Simulation summary

Formula  Symmetry  Case  Functional  Remark  a_iso(⁸⁷Sr) [MHz]  ⁸⁷Sr anisotropic hyperfine coupling b (A∥ = a + 2b) [MHz]
monoclinic ZrO₂  -  Ge dopant on a Zr site paired with a Sr dopant on a Zr site, charge -1, spin 1/2, about C1 symmetry, nucleus: Sr with 7 O at 2.29 to 2.57 Å, part of the defect, 4.45 Å from the atom with the most spin  r²SCAN on HSE06 geometries  this charge is never the stable one; the isotropic part lacks core polarization  -10.9  -2.23
HfZrO4  Pc  N on O's site next to Sr on Hf's site, polar orthorhombic phase, Hf and Zr in alternate (001) planes, charge 0, spin 1/2, on the O site with 2 Hf and 1 Zr at a mean 2.11 Å, about C1 symmetry, nucleus: Sr with 7 O at 2.34 to 2.93 Å and 1 N at 2.70 Å, part of the defect, 2.7 Å from the atom with the most spin  DD-PBE0 on HSE06 geometries  the isotropic part lacks core polarization  0.64  -0.32
tetragonal SrTiO₃  I4/mcm  Al dopant on a Ti site paired with a vacancy on the O sublattice, charge +2, spin 1/2, on the O site with 4 Sr and 2 Ti at a mean 2.49 Å, about C1 symmetry, nucleus: Sr with 11 O at 2.64 to 2.80 Å, 2.67 Å from the atom with the most spin  PBEsol on HSE06 geometries  some of the distortion may be the host's own; the isotropic part lacks core polarization  3.63  0.23